{"compound": "ScSbO4", "space_group": "P2_1/c", "system": "(001) face, 13.2 Å film", "method": "HISS", "ionisation energy [eV]": 8.6}
{"compound": "CaIrAl4Si2", "space_group": "P4/mmm", "system": "neutral Ir-on-Al antisite, 32-atom cell", "method": "r²SCAN+SOC", "DOS within ~0.4 eV of E_F [states/eV per atom]": 0.253}
{"compound": "CrSnO2", "space_group": "P63/mmc", "system": "Pb substituting for Sn, 1 in 8", "method": "LDA", "remark": "doubtful: it includes the strain energy of another functional's geometry", "substitution energy [eV]": 0.5}
{"compound": "fluorite-type radium difluoride", "system": "(111) face, 11.0 Å film", "method": "r2SCAN", "specific surface energy [J m⁻²]": 0.3}
{"compound": "Sr2RuGa6", "space_group": "P-3", "system": "Zn substituting for Ga, 1 in 18", "method": "PBEsol+DMFT", "largest local d moment surviving at long times in the paramagnet [Bohr magnetons]": 0.113, "largest instantaneous d-shell moment m_inst [Bohr magnetons]": 1.463}
{"compound": "intermetallic Ba12Al2Zn", "space_group": "I4/m", "method": "PBEsol", "elastic stiffness constant C33 [GPa]": 29.86, "elastic stiffness constant C44 [GPa]": 11.01, "largest normal-mode wavenumber at the simulation cell's Brillouin-zone center [1/cm]": 181.4, "enthalpy of mixing ΔH_mix from the I4/m end members Ba4Al and Ba4Zn [meV/atom]": -0.857, "Poisson's ratio (Hill)": 0.219, "polycrystalline P-wave velocity [km/s]": 2.346}
{"compound": "ordered InAs0.5Sb0.5", "space_group": "P4/nmm", "system": "Si dopant on an As site, 1 in 8", "method": "PET-MAD-S 1.6 (machine-learned potential)", "substitution energy [eV]": 1.0}
{"compound": "cesium bismuth nitride CsBiN", "space_group": "C2/m", "method": "HSE12s+SOC", "DOS within ~0.2 eV of E_F [states/eV per atom]": 0.465}
{"compound": "iron silicide Fe11Si5", "space_group": "Pm-3m", "system": "Sb dopant on a Fe site (next to 8 Fe), 1 in 22", "method": "PBEsol", "DOS within ~0.4 eV of E_F [states/eV per atom]": 0.681, "spin polarisation near the Fermi level [%]": 38.32, "total spin moment per cell [Bohr magnetons]": 21.07, "largest local magnetic moment (spin contribution) [Bohr magnetons]": 2.660}
{"compound": "Ba3AlSb2O9", "space_group": "P-3m1", "system": "N dopant on an O site (next to 2 Sb), 1 in 18", "method": "PBEsol", "substitution energy [eV]": 3.4}
{"compound": "intermetallic ZrPdAg", "space_group": "P6_3/mmc", "system": "(11-20) face, 9.4 Å film", "method": "PBEsol", "vacuum work function [eV]": 4.1}
{"compound": "strontium niobium titanium oxide Sr3NbTi2O9", "space_group": "Cmmm", "method": "PBEsol+DMFT", "largest local d moment surviving at long times in the paramagnet [Bohr magnetons]": 0.273, "largest instantaneous d-shell moment m_inst [Bohr magnetons]": 1.461}